Computed values

The etch step (*O)Si(OH)3 + HF(g) → *OH + SiF(OH)3(g) (HF breaking the last Si-O back bond; once the site has reacted with 2 H2O) on α-cristobalite SiO2(101) with 4.9 single silanols per nm² (1.63 nm² cell) was studied in r²SCAN+rVV10 (remark: this method missed its lab check on barriers), where its activation barrier (from the adsorbed state) equals 1.42 eV, its transition-state energy (relative to the separated reactants) equals 0.69 eV and its reverse barrier (from the adsorbed products) equals 1.57 eV.

Within rev-vdW-DF2//r²SCAN+rVV10, the reaction Si-H* + B2H6 → Si-B2H5* + H2 on H-passivated Si(100)-2×1 with each dimer atom bonded to one H (1.18 nm² cell) (remark: r2SCAN+rVV10 missed its lab check on barriers; a lower path may exist; other bonds change too) is found to have an activation barrier (from the adsorbed state) of 1.41 eV and a transition-state energy (relative to the separated reactants) of 1.21 eV.

Within optB88-vdW//r²SCAN+rVV10, the reaction imidazole → N2C3H3* + H* (by N-H scission) on bare W(110) (1.13 nm² cell) (remark: r2SCAN+rVV10 missed its lab check on barriers) is found to have an activation barrier (from the adsorbed state) of 1.19 eV and a transition-state energy (relative to the separated reactants) of -1.13 eV.

The reaction MoCl5 → MoCl4* + Cl* at a full inhibitor layer of aniline (bound by aniline + OH* → C6H6N* + H2O; 4.5 per nm²) on amorphous Al2O3 with 7.2 OH/nm² (1.11 nm² cell) was studied in HSE06-D3(BJ)//r²SCAN+rVV10 (remark: not checked against measurements; a structure isn't fully relaxed; from a constrained structure, not a true saddle; its electronic state is in doubt; one patch of a glass that a learned potential made; the slab has a lower form), where its activation barrier (from the adsorbed state) equals 3.21 eV.

The reaction GeH4(g) → GeH3* + H* (dissociative adsorption) at two bonded surface atoms (bare Ge and bare Ge) on otherwise H-covered Si(110) (1.25 nm² cell) was studied in RPBE//r²SCAN+rVV10 (remark: r2SCAN+rVV10 missed its lab check on barriers), where its activation barrier (from the adsorbed state) equals 0.80 eV, its transition-state energy (relative to the separated reactants) equals 0.98 eV, its reverse barrier equals 2.03 eV and its overall barrier (largest rise from any state to a later one) equals 0.98 eV.

Within ωB97M-V//r²SCAN+rVV10, the reaction C6H6N* + H2O → aniline + OH* at a full inhibitor layer of aniline (bound by aniline + OH* → C6H6N* + H2O; 3.9 per nm²) on amorphous Ta2O5 with 4.7 OH per nm² (1.27 nm² cell) (remark: r2SCAN+rVV10 missed its lab check on layers' densities and losses; one patch of a glass that a learned potential made; the slab has a lower form) is found to have an activation barrier (from the adsorbed state) of 0.62 eV, a transition-state energy (relative to the separated reactants) of -0.24 eV, a reaction energy (from the separated reactants to the adsorbed products) of -1.40 eV, a reaction energy (from the separated reactants to the separated products) of 0.17 eV and a desorption energy of the gaseous product of 1.57 eV.

The etch step (*N)2(*NH)SiF + HF(g) + NH3(g) → (*N)2SiF2···*NH2 + NH3(g) (HF adding across the Si-N back bond (to *NH), with NH3 as the proton's relay) on β-Si3N4(0001) with 6.0 F and 6.0 NH per nm² (1.50 nm² cell) was studied in HSE06-D3(BJ)//r²SCAN+rVV10 with a ωB97M-V cluster correction (remark: r2SCAN+rVV10 missed its lab check on barriers), where its activation barrier (from the adsorbed state) equals 1.26 eV, its transition-state energy (relative to the separated reactants) equals 0.19 eV, its reverse barrier (from the adsorbed products) equals 0.38 eV and its overall barrier (largest rise from any state to a later one, desorption included) equals 1.35 eV.

Within HSE06-D3(BJ)//r²SCAN+rVV10 with a ωB97M-V cluster correction, the reaction H* + H* → H2(g) (recombinative desorption) at the two atoms of one dimer (Ge-H and Ge-H) on H-terminated Ge(001)-(2×1) (2.56 nm² cell) (remark: r2SCAN+rVV10 missed its lab check on barriers) is found to have an activation barrier of 2.53 eV and a reverse barrier (from the adsorbed products) of 1.11 eV.

The reaction BuCCH → C6H9* + H* (by C-H scission; BuCCH = 1-hexyne) on amorphous HfO2 with 6.7 OH/nm² (1.19 nm² cell) was studied in rev-vdW-DF2//r²SCAN+rVV10 (remark: r2SCAN+rVV10 missed its lab check on barriers; one patch of a glass that a learned potential made), where its activation barrier (from the adsorbed state) equals 1.08 eV and its transition-state energy (relative to the separated reactants) equals 0.22 eV.

The reaction O-H* + MoO2Cl2 → O-MoOCl2(OH)* on amorphous TiO2 with 4.1 OH/nm² (1.46 nm² cell) was studied in ωB97M-V//r²SCAN+rVV10 (remark: r2SCAN+rVV10 missed its lab check on barriers; a lower path may exist; one patch of a glass that a learned potential made), where its activation barrier (from the adsorbed state) equals 1.53 eV and its transition-state energy (relative to the separated reactants) equals 0.21 eV.

Within optB88-vdW//r²SCAN+rVV10, the reaction butanal → C4H7O* + H* (by C-H scission) on bare Pt(111) surface (1.07 nm² cell) (remark: r2SCAN+rVV10 missed its lab check on barriers; its electronic state is in doubt) is found to have an activation barrier (from the adsorbed state) of 0.15 eV and a transition-state energy (relative to the separated reactants) of -0.54 eV.

The reaction H* + H* → H2(g) (recombinative desorption) at neighbouring atoms of two dimers in one row (Si-H and C-H) on otherwise adsorbate-free Si(001)-(2×1) (2.36 nm² cell) was studied in r²SCAN+rVV10 (remark: this method missed its lab check on barriers; a state with two lone dangling bonds may have a lower, spin-polarized form), where its activation barrier equals 2.88 eV and its reverse barrier (from the adsorbed products) equals 0.92 eV.

The etch step *NH + HBr(g) → Br (held as an anion, near the surface but with no covalent bond to it) + *NH-H (HBr splitting its H-Br bond) on TiN(111), with a full layer of NH in the places of the next N (0.93 nm² cell) was studied in r²SCAN+rVV10 (remark: not checked against measurements; no saddle was found), where its activation barrier (from the start of the path) equals 0.00 eV.